First-principles data

ωB97M-V/SMD//B3LYP-D4 predicts that the first transition state in the aqueous cleavage of the Si-H bond of Si(SiH3)(CH3)(OH)-H (a cluster model of silicon with carbon) by HF (3 further explicit waters, etchant at 1 mol/L, associative path; at this point: Si-F forms and 2 H transfers) has a Wiberg bond index of the Si–H bond to the leaving group of 0.90, an IAO partial charge of the central Si of 1.08 e, a partial charge on the leaving hydrogen from intrinsic atomic orbital analysis of -0.19 e and a Wiberg bond index (WBI) for the incipient Si–F bond of 0.26. ωB97M-V/SMD//B3LYP-D4 predicts that the second transition state in the aqueous cleavage of the Si-H bond of Si(SiH3)F2-H (a cluster model of silicon) by HF (3 further explicit waters, etchant at 1 mol/L, associative path; at this point: Si-H breaks and H transfer) has a Wiberg bond index of the Si–H bond to the leaving group of 0.33, an IAO partial charge of the central Si of 1.55 e and a partial charge on the leaving hydrogen from intrinsic atomic orbital analysis of -0.27 e.